Simulation summary

With ωB97M-V//ωB97X-D3(BJ), we obtain for gaseous NiMe2(cod) (name: (1,5-cyclooctadiene)dimethylnickel) a Ni 3d share of the orbital emptied by vertical ionization of 88 %, a Ni 4s share of the orbital emptied by vertical ionization of 6 %, a C 2p share of the orbital emptied by vertical ionization of 6 % and a root-mean-square radius of the orbital emptied by vertical ionization of 0.9 Å.

With r2SCAN+rVV10, we obtain for the reaction F* + BF2* → BF3 (ligand's removal by a reducing agent's fragment; following BF3 → BF2* + F*; the grafted B is bonded to three Ta of the surface) on Ta(110) clean surface (1.23 nm² supercell) (remark: not checked against measurements; a higher saddle may lie on the way) an overall barrier (largest rise from any state to a later one, desorption included) of 1.80 eV.

With PBEsol on HSE06 geometries, we obtain for the complex formed by a substitutional N impurity at the O site and a vacancy on the Al sublattice (NO–VAl) in theta-Al2O3 [C2/m] (charge 0, spin 1, on the Al site with 4 O at a mean 1.77 Å and the O site with 3 Al at a mean 1.83 Å, about Cs symmetry, nucleus: Al with 6 O at 1.89 to 1.98 Å, part of the defect, 3.75 Å from the atom with the most spin) a quadrupole coupling eQVzz/h of ²⁷Al of 6.85 MHz and a net spin on the atom (in its Voronoi cell) of 0.000 electrons.

Calculations on the reaction O-H* + O-Ti(OiPr)3* → (O)2Ti(OiPr)2* + iPrOH (later ligand exchange; following O-H* + Ti(OiPr)4 → O-Ti(OiPr)3* + iPrOH; the grafted Ti is bonded to two O of the surface) on hydroxylated HfO2 (monoclinic) (-111), 2.3 terminal + 2.3 bridging OH/nm^2 (1.31 nm² supercell) with r2SCAN+rVV10 yield a H-O distance at the transition state (a bond that the reaction forms) of 1.11 Å, a O-H distance at the transition state (a bond that the reaction breaks) of 1.36 Å, a Ti-O distance at the transition state (a bond that the reaction breaks) of 2.14 Å and a lower bound on the transition state's imaginary frequency of 87 cm-1.

With HSE06, we obtain for a Ge vacancy near the interface of HfO2/SiO2 on Si0.75Ge0.25(001) strained to Si (7.3 Å into the Si0.75Ge0.25 from interface 4, the lower (001) face of Si0.75Ge0.25 against SiO2, at a site bonded to 1 Ge + 3 Si) (remark: one site in one model; the defect moves or rebonds away from this site; not converged with the cell's size; this method missed its lab check) an effective correlation energy U (charge -1) of 0.31 eV.

Calculations on the etch step (*O)2SiF2 + CF3(g) → (*O)SiF2(CF3) + *O• (CF3• breaking the Si-O back bond, from the Si side; once the site has reacted with 1 HF) on a-SiO2 with an areal fluorine density of 4.1×10¹⁴ cm⁻² (initial first coordination shell of one Si: F at 1.56, 1.57 Å and O at 1.60, 1.60 Å, in-plane cell area 1.45 nm²) with rev-vdW-DF2//r2SCAN+rVV10 (remark: not checked against measurements; one patch of a glass that a learned potential made; one site of one small amorphous model; the surface is metastable, as it has a lower form) yield an adsorption energy before reaction (negative if bound) of -0.18 eV and a reaction energy (from the separated reactants to the product) of 2.16 eV.

Calculations on Zn substituting for one Si atom in the outermost atomic layer of Si-terminated ZrSi2(021) (b > a > c) with r2SCAN+rVV10 on rescaled rev-vdW-DF2 geometries (remark: the same calculation in rev-vdW-DF2 missed its lab check on pure metals; metastable, as the impurity lies lower away from the site) yield a substitution energy (Zn taken from solid Zn, Si returned to solid Si) of 0.72 eV and a segregation energy (from the like site 5.6 Å deep, negative if this site is favored) of 0.04 eV.

With ωB97M-V//ωB97X-D3(BJ), we obtain for the gas-phase dissociation ScCl3(NMe3)⁺ (in loosely held pieces) → ScCl2(NMe3) + Cl⁺ (remark: not checked against measurements) a dissociation energy at 0 K of 9.13 eV.

With r²SCAN, we obtain for a Re(10-11) slab [P63/mmc] (slab t = 16.8 Å, (1×1) relaxed, layer spacing at cut d = 1.75 Å, Re site 2.34 Å below top atom) (remark: in r2SCAN the structure is unstable, or nearly so, even before it's strained) an outward displacement from the bulk site of 0.05 Å, a lateral displacement from the bulk site of 0.03 Å, a Bader charge of 0.08 e and a shortest Re-Re distance of 2.601 Å.

Calculations on an O atom (bonded to 1 Ga and 3 Zn; 2.76 Å from the defect) at an O vacancy (charge 0; the missing O was bonded to 1 In, 1 Ga and 1 Zn; nearest metals Ga at 1.4 Å, Zn at 1.6 Å, In at 2.1 Å, Zn at 3.3 Å and Zn at 3.4 Å) in amorphous In-Ga-Zn-O (In:Ga:Zn = 5:1:3) with LAK on r2SCAN geometries (remark: such values missed their lab check; a learned potential made the glass) yield a quadrupole coupling C_Q of ¹⁷O of -3.38 MHz.

Calculations on Ga migration by the vacancy mechanism in HfC [Fm-3m] (on Hf's site, paired with a vacancy of Hf) with r²SCAN (remark: not checked against measurements; a lower resting form isn't counted) yield a solute-vacancy binding energy (positive if they attract) of 1.68 eV.

With rev-vdW-DF2, we obtain for the reaction Al(C2H5)(dmap)* → Al(dmap)* + C2H5* on Al/Cu-terminated η2-CuAl(001) (axes b < c < a) (dmap: 1-dimethylamino-2-propoxide) (remark: this method missed its lab check) an activation barrier from the adsorbed reactant of 0.79 eV.

With RPBE + dilute-defect thermodynamics, we obtain for WSi2 [I4/mmm] (0.2 at% Si above stoichiometry) (remark: the same calculation in r2SCAN missed its lab check on diffusion in compounds; may not be converged with the cell's size) an effective activation energy at 300 °C of diffusion by the Si vacancy, formation plus migration (along c) of 3.70 eV, an effective activation energy at 300 °C of diffusion by the W vacancy, formation plus migration (along c) of 7.08 eV and an effective activation energy at 300 °C of diffusion by the Si interstitial, formation plus migration (along c) of 6.87 eV.

With DD-r2SCAN, we obtain for the complex formed by a substitutional Al impurity at the Si site and a substitutional F impurity at the O site (AlSi–FO) in zircon (ZrSiO4) (minimum-energy configuration at every charge state) (remark: not checked against measurements) a relaxation volume (charge 0) of 4.1 Å³, a slope of the formation energy with tensile biaxial strain in the (001) plane (charge 0) of -28 meV/%, a slope of the formation energy with tensile strain under uniaxial stress along [100] (charge 0, minimum over orientations) of -42 meV/% and a slope of the formation energy with tensile strain under uniaxial stress along [100] (charge 0, maximum over orientations) of 15 meV/%.

With RPBE//rev-vdW-DF2, we obtain for the reaction MoI4* → MoI3* + I* on Mo(110) precovered with 10.7 O per nm² (1.12 nm² cell) (remark: the layer has a lower arrangement that the search missed; the saddle has no imaginary mode on a rigid slab; the layer rearranges into a higher form than its reference, and a lower one may exist) an energy of the transition state relative to the gas-phase reactant of 0.27 eV.

With r2SCAN+rVV10, we obtain for a two-layer WSSe stack with atomic planes S, W, Se, Se, W, S from bottom to top, under interlayer sliding from AbA BcB into AbA CaC stacking (strain: -4% biaxial, stacking order: bottom → top, anions: uppercase) (remark: not checked against measurements) a sliding barrier per area of 1.260 meV/Å², a peak interlayer shear stress of 353 MPa, a 2D elastic constant C11 of one layer of 196.0 N/m and a 2D elastic constant C12 of one layer of 38.0 N/m.

With PBEsol, we obtain for La–K co-substituted SrZrO3 perovskite, 1 La + 1 K on Sr sites in a 8-f.u. cell (lowest-energy configuration found, zero stress, space group Pm, pseudocubic axes with a ≤ b ≤ c) (remark: not checked against measurements) a lattice constant a of 4.087 Å, a lattice constant b of 4.088 Å, a lattice constant c of 4.099 Å, a volume per formula unit of 68.47 Å³, a mean bond angle at the anions that join octahedra of 155.5 degrees and a largest deviation of a cell angle from 90° of 0.5 degrees.

Calculations on an O atom (bonded to 1 H at 0.98 Å and 1 Ge at 1.76 Å with an angle of 113°; bonded to the added H; 4.6 Å into the amorphous GeO2 from the interface) at interstitial H (charge 0; spin moment 1 μB; 3.7 Å into the amorphous GeO2 from the interface) in a stack of GeO2 on (001)-oriented Ge with HSE06 ΔSCF (remark: atoms' shifts narrowly missed their lab check; one small model of the interface; the mean of any spin-split line; the H stays a proton, with its electrons on the stack's own atoms) yield a core-level O 1s binding-energy shift (relative to the mean line inside the amorphous GeO2 without the defect) of 0.54 eV.

Calculations on an O atom (bonded to 2 Ga and 1 Zn at 1.83 to 1.95 Å) (the 2nd highest in coupling of 4 such) in amorphous GaZnO_x (Ga/Zn = 2/1) (melt-quench model no. 6, without defects) with HSE06 on r2SCAN geometries (remark: such values missed their lab check; a learned potential made the glass) yield a quadrupole coupling C_Q of ¹⁷O of 5.62 MHz.

With r²SCAN, we obtain for Si on In's site next to Si on In's site in bixbyite In2O3 [Ia-3] (charge +2, C1 symmetry, local vibrational mode: the 7th highest of 8 found about its light atoms) (remark: its lab check passed, but had no case like this; further local modes may be missing) a harmonic wavenumber of 705 cm-1 and a harmonic wavenumber (³⁰Si in place of ²⁸Si at both of the defect's Si) of 701 cm-1.

With TASK, we obtain for interstitial C near the interface of Al2O3 on 4H-SiC(0001) (2.8 Å into the amorphous Al2O3 from interface 1, the Si face, (0001), of 4H-SiC against Al2O3, bonded to 1 Al + 2 O at charge +2, bonded to 2 Al + 1 H + 1 O at charge -2) (remark: one site in one model; its rebonding leaves an atom further out short of a bond; the defect moves or rebonds away from this site; its depth differs with its charge; the same calculation in HSE06 missed its lab check) a transition level above valence band of 4H-SiC (+2/0) of 0.62 eV.

Calculations on a substitutional Rh impurity at the Zr site (RhZr) in monoclinic ZrO2 (charge +2, spin 3/2, about C1 symmetry, nucleus: Rh with 6 O at 1.83 to 2.13 Å, part of the defect and with the most spin) with PBEsol on HSE06 geometries (remark: a lower, rearranged state exists) yield a net spin on the atom (in its Voronoi cell) of 1.117 electrons.

Calculations on interstitial C paired with Ni substituting for Cu in Cu [Fm-3m] (supercell of 108 sites, pair distance 4.03 Å, 1 shared host neighbour, C with 6 neighbouring Cu) with RPBE on rescaled r2SCAN geometries (remark: not checked against measurements; may not be converged with the k-mesh) yield a binding energy (positive if they attract) of -0.007 eV.

Calculations on the reaction N-H* + SiH3(NEt2) → N-SiH3* + HNEt2 (first ligand exchange) on β-Si3N4(0001) with 6.0 NH2 and 6.0 NH per nm² (1.50 nm² cell) with HSE06-D3(BJ)//r2SCAN+rVV10 with a ωB97M-V cluster correction (remark: r2SCAN+rVV10 missed its lab check on barriers) yield an activation barrier (from the adsorbed state) of 1.36 eV, a transition-state energy (relative to the separated reactants) of 0.80 eV, a reverse barrier (from the adsorbed products) of 1.57 eV and an overall barrier (largest rise from any state to a later one, desorption included) of 1.36 eV.

With ωB97M-V/SMD//B3LYP-D4, we obtain for the aqueous cleavage of the Si-Ge bond of Si(GeH3)3-GeH3 (a cluster model of SiGe) by HF with H3O⁺ (3 further explicit waters, etchant at 1 mol/L, its parts already together, direct path with no adduct) (remark: this method missed its lab check; the change with temperature is unreliable; ωB97M-V's barriers for Ge and SiGe are far above those from measured etch rates) a Gibbs energy barrier at 80 °C (largest rise from the reactants or any minimum reached first) of 152.9 kJ/mol and a log10 of the Eyring rate per bond in s⁻¹ (80 °C, 1 mol/L of preassociated etchant) of -9.7.

With BEEF-vdW on rescaled rev-vdW-DF2 geometries, we obtain for N diffusion into the Si/Ti-terminated TiSi(210) surface (axes b < c < a, the most weakly bound atom of an adsorbed layer of 10.3 N atoms/nm² (10 per cell), with the others left on the surface, from its most stable site up to 2.15 Å deep to that 2.15 to 4.3 Å deep) (remark: not checked against measurements; the layer reconstructs the surface, and other reconstructions may be lower) an overall barrier (without zero-point energy) of 1.95 eV.

With r2SCAN with HSE06 band edges, we obtain for interstitial Au (Au_i) in Al7BN8 [Cm] (ordered structure, atoms exchanged with the bulk elements) (remark: a lower state may be missing; not checked against measurements) a formation energy with Fermi level in mid gap of 4.68 eV and a most stable charge with Fermi level in mid gap of 1 e.

With r2SCAN+rVV10 with HSE06 band edges, we obtain for a substitutional As impurity at the Pb site (AsPb) in rocksalt PbSe [Fm-3m] (optimal growth conditions for doping, As at 0 eV and Pb at -1.1 eV on a chemical-potential scale where the pure elements are 0) (remark: not checked against measurements) a formation energy with Fermi level at valence band top (charge +1) of 0.35 eV, a formation energy with Fermi level at valence band top (charge -1) of 2.10 eV and a formation energy with Fermi level in mid gap of 0.71 eV.

With HSE06 on r2SCAN geometries, we obtain for a Zn atom (bonded to 4 O; 3.54 Å from the defect) at an O vacancy (charge 0; the missing O was bonded to 2 In, 1 Ga and 1 Zn; nearest metals Ga at 2.2 Å, Zn at 2.2 Å, In at 2.3 Å, In at 2.6 Å and In at 3.0 Å) in amorphous In-Ga-Zn-O (In:Ga:Zn = 2:1:1) (remark: such values missed their lab check; a learned potential made the glass; includes a lasting rearrangement of the glass) a quadrupole coupling C_Q of ⁶⁷Zn of 19.1 MHz.

With r2SCAN-D4//ωB97X-D3(BJ), we obtain for the reactant complex of the gas-phase abstraction Ir(Me-amd)(CO)2 + CH3 → Ir(CH3NC(CH2)NCH3)(CO)2 + CH4 (doublet; Me-amd: N,N'-dimethylacetamidinate) (remark: not checked against measurements) an enthalpy at 298 K relative to the separated reactants of -6.1 kJ/mol.

Calculations on CH3CHCH2(ads) → CH2CHCH2(ads) + H(ads) on the Ir(100) surface with rev-vdW-DF2 (remark: not checked against measurements) yield a reaction energy (each species adsorbed separately) of -0.56 eV.

With r²SCAN, we obtain for H_i defect in amorphous In-Ta oxide, cation ratio In:Ta = 5:1 (two H–In bonds (1.84 Å, 2.13 Å), first O neighbour of H at 2.57 Å, defect in the -1 charge state) (remark: a learned potential made the glass; this method's wavenumbers just missed their lab check) a highest harmonic wavenumber of H of 1418 cm-1 and a Bader charge of H of -0.44 e.